DFT results

Crystal	Case	Functional	Remark	Result
bare Ru(0001)	band of the rock of CH3 bonded to Ru and Si (mixed with the rock of CH3 bonded to Si; the highest in wavenumber of 3 such; one mode per cell) at the reacting site before the step SiMe3* → SiMe2* + Me* (earlier: SiMe3(NMe2) dissociates at its bond to NMe2), 1.0 nm² cell	rev-vdW-DF2	not checked against measurements	out-of-plane IR intensity per cell 29 km/mol
α-cristobalite SiO2(101) with 4.9 single silanols per nm²	band of the symmetric C-H stretch of CH3 bonded to C (4 modes per cell) at the reacting site after the step O-SiMe3* + [AlMe2(OiPr)]2 → O-Al2Me3(OiPr)2* + SiMe4 (earlier: SiMe3(NMe2) binds at O-H and loses NMe2 as HNMe2), 1.6 nm² cell	r2SCAN+rVV10	not checked against measurements; the product may have lower forms	out-of-plane IR intensity per cell 17 km/mol
(110)-oriented silicon with hydrogen surface termination outside the reaction site	band of the Ge-H stretch of GeH bonded to Ge and two Si (one mode per cell) at the reacting site before the step CH3* + H* → CH4(g) (at two bonded surface atoms (Ge-CH3 and Ge-H)), A$_{cell}$ = 1.3 nm²	PBEsol	not checked against measurements	out-of-plane IR intensity per cell 13 km/mol
bare (110)-oriented W	band of the W-C stretch of CH bonded to two C and W (mixed with the symmetric W-C stretch of CH bonded to two C and two W; C-C stretch of CH bonded to two C and W; the lower in wavenumber of 2 such; one mode per cell) at the reacting site after the step RuCp2 → Ru(C5H5)* + C5H5*, A$_{cell}$ = 1.1 nm²	rev-vdW-DF2	not checked against measurements; the product may have lower forms	out-of-plane IR intensity per cell 0.0 km/mol
Ir(111)-(2×2)-O (fcc hollow, 1/4 ML)	band of the skeletal bend at C bonded to three C and Ru (the 2nd highest in wavenumber of 4 such; one mode per cell) at the reacting site after the step Ru(EtCp)2 → C14H17Ru* + H* (Ru(EtCp)2 dissociates at a C-H bond of an ethyl's CH3), A$_{cell}$ = 1.0 nm²	PBEsol	not checked against measurements; the product may have lower forms	out-of-plane IR intensity per cell 0.3 km/mol
a-InGaZnO$_4$ surface at a coverage of 6.9 OH/nm²	band of the O-H stretch of hydrogen-bonded OH bonded to Ga and In (one mode per cell) at the reacting site before the step O-H* + O-MoO2Cl* → (O)2MoO2* + HCl (earlier: MoO2Cl2 binds at O-H and loses Cl as HCl), A$_{cell}$ = 1.2 nm²	PBEsol	not checked against measurements; one small patch, and a learned potential made the glass; rough, from few k-points	IR band intensity per simulation cell (sum over both field directions parallel to the surface) 2100 km/mol
aminated monoclinic HfO$_2$(001) with 3.8 bridging NH$_2$ and 3.8 bridging OH per square nanometre	band of the O-H stretch of hydrogen-bonded OH bonded to two Hf (the lower in wavenumber of 2 such; one mode per cell) at the reacting site after the step N-H* + HfCl4 → N-HfCl3* + HCl, A$_{cell}$ = 1.1 nm²	r2SCAN+rVV10	not checked against measurements; the product may have lower forms	out-of-plane IR intensity per cell 1.6 km/mol
(0001)-oriented β-Si$_3$N$_4$ with 6.0 NH$_2$ and 6.0 NH surface species per nm²	band of the antisymmetric N-H stretch of hydrogen-bonded NH2 bonded to Hf and Si (one mode per cell) at the reacting site after the step N-H* + HfCl4 → N-HfCl3* + HCl, A$_{cell}$ = 1.5 nm²	PBEsol	not checked against measurements; the product may have lower forms	out-of-plane IR intensity per cell 41 km/mol